MgO(100) with 2 F substituted for each O at 8.5 per nm², from the bare surface, recoil ejection of MgF4 from the surface, kick along the outward normal to the group MgF4 as a whole with ligands that it shared with its neighbours, which has 1 Mg-O and 6 F-Mg bonds to the surface and whose Mg is outermost, 1.41 nm² cell at 0 K | r²SCAN molecular dynamics (remark: not checked against measurements) | residual outward E_trans of escaped MgF₂ (est., E_recoil = 11.25 eV) 0.31 eV | residual outward E_trans of escaped MgF₂ (est., E_recoil = 11.66 eV) 0.64 eV | residual outward E_trans of escaped MgF₂ (est., E_recoil = 12.53 eV) 0.91 eV | residual outward E_trans of escaped MgF₂ (est., E_recoil = 20.89 eV) 4.98 eV | residual outward E_trans of escaped MgF₂ (est., E_recoil = 26.08 eV) 6.40 eV